Computed values

interstitial O at the coincidence interface of B20 CoSi(001) with O-terminated α-quartz SiO2(0001) (one solute per 1.54 nm² of interface, lattice-matched at 8:7 surface cells with a 0° twist, mismatch strain of 2.9% and 1.8% taken up by SiO2) was studied in GGA-PBEsol (remark: not checked against measurements; an idealized interface, with no sites tried inside the SiO2; the partner has distorted; the host has moments that may be an artifact; the interface was relaxed in a higher electronic state), where its lowest segregation energy relative to an interstitial site in bulk CoSi (negative = favored) equals -3.87 eV.